Computed values

amorphous AlLaBOxNy (Al:La:B = 79:14:7, O:N = 90:10) was studied in r²SCAN+rVV10 (remark: a learned potential made the glass), where its longitudinal speed of sound equals 6.74 km/s and its transverse speed of sound equals 3.63 km/s. amorphous Si₀.₅₈B₀.₃₂Al₀.₁O₁.₇₉ was studied in r²SCAN+rVV10 (remark: a learned potential made the glass), where its longitudinal speed of sound equals 5.20 km/s and its transverse speed of sound equals 3.07 km/s. Within r²SCAN+rVV10, amorphous SiBOxNy (Si:B = 85:15, O:N = 15:85) (remark: a learned potential made the glass) is found to have a longitudinal speed of sound of 9.54 km/s and a transverse speed of sound of 5.54 km/s. Within r²SCAN+rVV10, amorphous AlBOxNy (Al:B = 52:48, O:N = 51:49) (remark: a learned potential made the glass) is found to have a longitudinal speed of sound of 8.23 km/s and a transverse speed of sound of 4.51 km/s. amorphous Si67B33 oxynitride with 38% N was studied in r²SCAN+rVV10 (remark: a learned potential made the glass), where its longitudinal speed of sound equals 7.54 km/s and its transverse speed of sound equals 4.36 km/s. Within r²SCAN+rVV10, a-B27.2Ca16O56.8 (remark: a learned potential made the glass) is found to have a longitudinal speed of sound of 5.69 km/s and a transverse speed of sound of 2.90 km/s. Within r²SCAN+rVV10, amorphous Si38B34Al28 oxide (remark: a learned potential made the glass; the cells have voids) is found to have a longitudinal speed of sound of 5.44 km/s and a transverse speed of sound of 3.16 km/s. Within r²SCAN+rVV10, amorphous Si₀.₅₉Na₀.₃₃B₀.₀₈O₁.₄₆₅ (remark: a learned potential made the glass) is found to have a longitudinal speed of sound of 4.90 km/s and a transverse speed of sound of 2.87 km/s.